We ran DFT (PBEsol) on KAuSe2 (P4/mbm, #127) and found that its calculated band gap E_g is 0.79 eV.
When CsNaMoCl6 (P312) (-1.2% biaxial strain in the (0001) plane) is calculated with HSE06 hybrid DFT, the maximum spin magnetic moment on a single atom is 1.710 Bohr magnetons.